Calculated properties

[r²SCAN] monoclinic HgTl₂SnI₄(010) slab in C2/m, 11.6 Å thick layer: electron affinity = 3.6 eV
[GGA-PBEsol] monoclinic Pb₃S₂Se(010) slab in P2₁/m, 9.0 Å thick layer (remark: doubtful: the cells may differ in a second way, such as a distortion that only some of them made, so their differences needn't come from the stated change): ionization energy = 4.4 eV
[r²SCAN] tetragonal NiIn₅ in I4/mcm, germanium replacing indium (Ge_In) (10-fold site), 1-in-20 replacement: substitution energy = 0.5 eV
[HSE] orthorhombic Cd₆SSe₂Te₃ in Pmm2, arsenic replacing selenium (As_Se), 1-in-4 replacement: theoretical widest gap near the Fermi level = 1.017 eV, theoretical gap between filled and empty levels = 0.000 eV
[vdW-DF3-opt2] monoclinic In₂GaPAs₂ in Pm, neutral vacancy on the phosphorus sublattice (V_P) (next to 3 Ga and 1 In), 24-atom supercell, referenced to the pure elements (remark: doubtful: it includes the strain energy of another functional's geometry): defect formation energy = 2.2 eV
[HISS] Ca2SnTe3 in Immm: theoretical smallest direct gap = 1.763 eV, hole mass (harmonic mean over directions) = 0.288 m_e
[HSE] ScTaFe4 in F-43m, neutral Sc vacancy, 24-atom cell, from the pure elements (remark: doubtful: it includes the strain energy of another functional's geometry): defect formation energy = 4.1 eV
[r²SCAN] tetragonal Mo₂CrPtN in P4/mmm, neutral vacancy on the chromium sublattice (V_Cr), 30-site supercell (remark: doubtful): mean outward shift of the defect site's first shell of neighbours = -0.192 Å, largest shift of a host atom = 0.192 Å
[LDA] C15 NbCr2 in Fd-3m, Ir substituting for Nb, 1 in 8: density of states within about 0.4 eV of the Fermi level = 1.154 states/eV per atom
[HSE] LaFeCoB2 in I-4m2, (100) surface, 5.4 Å film (remark: doubtful: it includes the strain energy of another functional's geometry): surface energy = 2.6 J/m2
[r2SCAN+D3(BJ)-ATM] monoclinic Sn₂GeS₂Se₄ in C2/m: energy of formation = -0.4 eV/atom
[r²SCAN] cubic zinc selenide, silver replacing zinc (Ag_Zn), 1-in-16 replacement: theoretical widest gap near the Fermi level = 1.676 eV, theoretical gap between filled and empty levels = 0.000 eV; vs lab value: undoped ZnSe (cubic, F-43m): band gap = 2.8 eV
[PET-MAD-S 1.6+D3(BJ) (machine-learned potential)] monoclinic ordered WS₁.₇₅Te₀.₂₅ in Pm, iodine replacing sulfur (I_S) (site 6 of 7), 1-in-28 replacement: substitution energy = 1.8 eV
[GGA-PBEsol] cubic Au₁₂Ge in Im3̄, gallium replacing gold (Ga_Au), 1-in-24 replacement: density of states within about 0.4 eV of the Fermi level = 0.324 states/eV per atom
[HSE] hexagonal Ni₅Cu(112̄0) slab in P6̄m2, 3.7 Å thick layer: theoretical band gap = 0.0 eV
[optPBE-vdW] L12 MnNi3 in Pm-3m, Ti substituting for Mn, 1 in 8: density of states within about 0.4 eV of the Fermi level = 1.048 states/eV per atom, spin polarisation near the Fermi level = 6.80 %, net spin moment of the cell = 33.15 μB, largest spin moment on one atom = 3.264 μB